low-cristobalite SiO2(101) carrying 4.9 single silanol (≡Si–OH) sites per nm², etch step (*O)3TiF + H2O(g) → (*O)2TiF(OH)···*OH (H2O adding across the Ti-O back bond; Ti in place of the reacting Si atom), in-plane cell area of 1.63 nm² by r²SCAN+rVV10 (remark: not checked against measurements) -> reactant adsorption energy (negative if bound) -0.74 eV, ΔE (separated reactants → product) -0.23 eV, reaction energy E_rxn of product formation at the best site located, referenced to infinitely separated reactants -0.49 eV
H-covered Si(001)-2×1 with unrebonded SB steps, reaction Si3H8(g) + H* → SiH3* + Si2H6(g) (exchange with a surface group; the molecule's Si atom gives one of its own H atoms to the leaving group, and takes the surface's) at a surface Si atom at a step's edge, 4.73 nm² cell by RPBE//r²SCAN+rVV10 (remark: not checked against measurements) -> adsorption energy before reaction (negative if bound) 0.37 eV, reaction energy from separated reactants to separated products 0.25 eV, energy of reaction from isolated reactants to adsorbed products, before any product desorbs 0.43 eV, desorption energy of the volatile product -0.19 eV
(100)-(2×1) Si0.5Ge0.5 with one Cl on each dimer atom, etch step (*Ge)(*GeCl)(*Si)SiCl + HCl(g) → (*Ge)(*Si)SiCl2 + *GeHCl (HCl breaking the Si-Ge dimer bond), cell area 1.22 nm² by r²SCAN+rVV10 (remark: not checked against measurements; one random arrangement of the alloy) -> adsorption energy before reaction (negative if bound) -0.16 eV, ΔE_rxn (separated reactants → product) -0.14 eV